Calculated properties

crystal; space group; method; cell volume per atom [Å³ per atom]
Ba3Pb5O8; I4mm; r2SCAN; 20.2